With PBEsol on rescaled r²SCAN geometries, we obtain for a self-supporting film (orientation (100), thickness 3.06 nm) of RuSi in Pm-3m, #221 (thickness 21 atomic layers, two Si-terminated surfaces, T = 300 K, I ∥ [011]) (remark: not checked against measurements) a width-normalised Sharvin conductance G_Sh/W of 18.6 G₀/nm, a ballistic conductance per unit cross-sectional area of 0.473 ×10¹⁵ S/m², a ballistic conductance per area normalized to the bulk value of 1.05 and a fraction of bulk conductivity at the same constant scattering time of 0.664.
With rev-vdW-DF2, we obtain for the reaction Ru(CH2CHCHCH2)(PhEt)* → Ru(CH2CHCHCH2)* + PhEt* on Ru(0001) precovered with 3.8 NH per nm² (1.59 nm² cell, PhEt: ethylbenzene) (remark: this method missed its lab check on clean surfaces' barriers; a bond is so stretched that an adsorbate may be little more than its pieces) a barrier height from the adsorbed reactant to the transition state of 0.27 eV.
With ωB97M-V/C-PCM//B3LYP-D4, we obtain for the aqueous cleavage of the Sn-O bond of Sn(CH3)(OH)2-OSn(OH)2CH3 (a cluster model of a tin-oxo resist) by NH3 (3 further explicit waters, etchant at 1 mol/L, a path on which the metal first binds the new group) (remark: this method missed its lab check; the metal has fewer neighbors than in many solids, so may react far more easily than its film; the metal may hold too few waters; ωB97M-V's barriers on metals are below measured ones; forms with a further bridge, which can be much lower, were left out) a Gibbs free energy of activation ΔG‡ at 25 °C for the greatest climb from the reactants or any previously reached minimum of 26.1 kJ mol⁻¹ and a common logarithm of the transition-state theory (TST) rate per bond per second in 1 molar etchant at 25 °C of 8.2.
With PBEsol on HSE06 geometries, we obtain for a pair made of interstitial copper and a barium-on-hafnium substitution in monoclinic HfO2 (charge +1, spin 1, about C1 symmetry, nucleus: Cu with 4 O at 1.90 to 1.93 Å and 2 Hf at 2.55 to 2.56 Å, part of the defect and with the most spin) a spin density integrated over the atom's Voronoi cell of 0.504 electrons.
Calculations on Sr on Al's site in wurtzite AlN in P63mc (charge 0, spin 1/2, about Cs symmetry, nucleus: Al with 4 N at 1.86 to 1.93 Å, 1.93 Å from the atom with the most spin) with DD-PBE0 on HSE06 geometries yield a ²⁷Al quadrupolar coupling constant of 9.31 MHz and a spin density integrated over the atom's Voronoi cell of 0.000 electrons.
With PBEsol on r²SCAN+rVV10 geometries, we obtain for a shorted capacitor of wurtzite ZnO (0001) between Zr(0001) electrodes (8 cation planes thick, hcp Zr strained to fit the film, single domain) (remark: the same calculation in HSE06 missed its lab check; an interface reacted; sensitive to the k-mesh; a band edge is near the Fermi level in r2SCAN+rVV10, so carriers may spill into the film) an electron Schottky barrier height with polarization pointing away from the interface of -0.45 eV, a φ_Bn at the interface where P points from the film into the electrode of -0.48 eV, a Φ_p (P pointing away from the interface) of 1.16 eV and a hole barrier height for polarization directed toward the interface of 1.19 eV.
With LAK on r²SCAN geometries, we obtain for InSb (F-43m) with Sn replacing 6.25% of the In atoms (9.0×10²⁰ cm⁻³) (ordered neutral dopants, r2SCAN+rVV10 lattice parameters of the pristine host, spin-orbit coupling neglected) (remark: not checked against measurements; the sampled k-points may miss some valleys) a penetration of the Fermi level into the conduction band of 0.941 eV.
Calculations on Si-C bond breaking by aqueous F⁻ etchant on SiC or SiCO (both represented by the SiF3-C(SiH3)3 cluster) (microsolvated by 3 extra waters, 1 mol/L etchant, associative route) with B3LYP-D4/C-PCM (remark: this method missed its lab check; rough, as its top isn't a saddle) yield a G(top) − G(bottom) at 25 °C for the two points that set the ωB97M-V barrier of 107.5 kJ mol⁻¹.